Calculated properties

ordered Hf0.8Zr0.2C in #87 was studied in r²SCAN, where its a equals 7.360 Å, its unit-cell edge length c equals 4.655 Å, its theoretical density equals 11.40 g/cm³, its mean nearest-neighbour distance equals 2.318 Å and its shortest nearest-neighbor distance equals 2.315 Å.

Cu_{Cd} in CdAs2 in #98 (on 1 of 8 sublattice sites) was studied in r²SCAN, where its a equals 7.992 Å, its unit-cell edge length c equals 4.654 Å, its doped-site bond distance d_avg, averaged over the 4 nearest neighbours equals 2.492 Å and its volume change per atom equals -2.878 %.